CsK2InCl6 in R3 was studied in HSE06, where its calculated widest gap near the Fermi level equals 5.205 eV and its calculated gap between filled and empty levels equals 5.205 eV.
The (11-20) surface of trigonal Co2NiAl3 in P3m1, No. 156 (film 5.4 angstroms in thickness) was studied in PBEsol, where its mean distance to the nearest neighbour equals 2.336 Å, its distance between the film's outermost nuclei equals 4.389 Å and its shortest distance between two atoms equals 2.274 Å.